First-principles data

Within HISS, a Nb–Si defect pair (Nb_{Hf}–Si_{Hf}) in m-HfO2 (net spin 2 μB at charge -1 and 1 μB at charge -2, in a metastable form at charge -2) (remark: the host also self-traps holes; such values missed their lab check) is found to have an emission bandwidth at 0 K for hole capture by a center of charge -2 of 0.52 eV.